Simulation summary

tetragonal Br2CsCu (P4/nmm, No. 129) / DFT (r2SCAN) / harmonic mean of the directional hole effective masses 1.455 m_0
orthorhombic Al5Cu6Nb (Cmmm, No. 65) / DFT (r2SCAN) (remark: doubtful: the k-mesh, or the interpolation on it, may be too coarse) / unit-cell edge length a 4.015 Å / unit-cell parameter b 12.23 Å / c-axis lattice parameter 6.544 Å
CdHg3Te4 (I-42m) / DFT (r2SCAN) / formation energy from the elements -0.3 eV/atom
orthorhombic barium platinate (Cmcm, No. 63), cell parameters taken from SrPtO3 / revTPSS / theoretical direct gap Eg,dir 0.922 eV
tetragonal AsB2N (P-4m2, No. 115) / hybrid DFT (HSE06) / atomic volume 9 Å³/atom
GeAs4STe6 (P-3m1), +1% biaxial strain in the (0001) plane / r2SCAN+rVV10 / ΔE vs. the undeformed cell 1.688 meV atom⁻¹ / average in-plane stress (tensile positive) 1.008 GPa
Fe5MnSi2 (P-4m2) / DFT (r2SCAN) (remark: doubtful: it relaxed to a cell whose proportions differ from the given one's by over 8%) / formation energy from the elements -0.2 eV/atom
orthorhombic Al2Co3Ir2Pt (Pmmm, No. 47), (001) plane strained biaxially by +1%, remaining dimensions unchanged / DFT (r2SCAN) / average nearest-neighbor distance 2.625 Å / shortest Ir nearest-neighbour distance 2.606 Å / longest Ir bond length in the first coordination shell 2.751 Å